DFT results

We ran r2SCAN meta-GGA on the (100) surface of Pb4S3Se in Pmmn (8.4 Å film) and found that its mean distance to the nearest neighbour is 2.746 Å, its distance between the film's outermost nuclei is 6.546 Å and its shortest distance between two atoms is 2.725 Å.
We ran DFT (PBEsol) on a thin (10-10)-oriented layer of Zr3C2N (approximately 8 Å thick, {211} in cubic notation, with oxygen replacing the outermost carbon) and found that its mean distance to the nearest neighbour is 2.175 Å, its height between the outermost atoms is 7.138 Å and its distance from a replaced site to the nearest atom of the rest of the film is 2.095 Å.